DFT results

Bi2 Hf1 Mg1 Pt2 in I-42d, no. 122, (110)-oriented surface, film thickness 4.6 Å | PET-OMat-S (machine-learned potential) | surface energy: 0.83 J/m²
Ge1 Mn1 Y1 in P4/nmm, no. 129, (101)-oriented surface, film thickness 10.3 Å | DFT-r2SCAN (remark: doubtful) | surface energy: 1.54 J/m²